When Ti₄SiN₃ [R3̄m] is calculated with r2SCAN, the r2SCAN electron-phonon resistivity at 300 K in the lowest-resistivity direction is 32.04 μΩ·cm, the ratio of the largest to the smallest principal resistivity calculated with r2SCAN is 2.38, the electrical resistivity due to phonon scattering at 77 K, calculated with Ziman's formula and the r2SCAN functional is 3.10 μΩ·cm, the phonon-limited (1/ρ)(dρ/dT) at T = 300 K from r2SCAN is 0.441 % per K, the Drude momentum relaxation time at T = 300 K calculated with r²SCAN is 8.3 fs and the plasma energy ħω_p (r2SCAN) is 3.86 eV.
When Ti4GeB4N [R-3m] is calculated with r2SCAN, the r2SCAN electron-phonon resistivity at 300 K in the lowest-resistivity direction is 19.51 μΩ·cm, the ratio of the largest to the smallest principal resistivity calculated with r2SCAN is 2.13, the electrical resistivity due to phonon scattering at 77 K, calculated with Ziman's formula and the r2SCAN functional is 2.07 μΩ·cm, the phonon-limited (1/ρ)(dρ/dT) at T = 300 K from r2SCAN is 0.443 % per K, the Drude momentum relaxation time at T = 300 K calculated with r²SCAN is 22.9 fs and the plasma energy ħω_p (r2SCAN) is 3.00 eV.
When SmNiP (samarium nickel phosphide) [P6₃/mmc] is calculated with r2SCAN, the r2SCAN electron-phonon resistivity at 300 K in the lowest-resistivity direction is 33.46 μΩ·cm.
When LiPd₂Ga intermetallic [P6₃/mmc] is calculated with r2SCAN, the r2SCAN electron-phonon resistivity at 300 K in the lowest-resistivity direction is 7.19 μΩ·cm.